Calculated properties

We ran HSE on In3B2SbAs4 [Imm2] and found that its computed bandgap is 0.0 eV.
We ran PBEsol+DMFT on GaPd8Fe2 [C2/m] and found that its computed bandgap is 0.0 eV.